w-aluminium nitride, zirconium incorporated on the aluminum sublattice adjacent to hafnium incorporated on the aluminum sublattice, charge -1, spin 1/2, about Cs symmetry, nucleus: Al with 4 N at 1.80 to 1.92 Å, 3.22 Å from the atom with the most spin, mean of 2 alike; PBEsol on HSE06 geometries (remark: the isotropic part lacks core polarization); isotropic ²⁷Al hyperfine coupling a 24.6 MHz; axial ²⁷Al hyperfine coupling b (A∥ = a + 2b) 1.39 MHz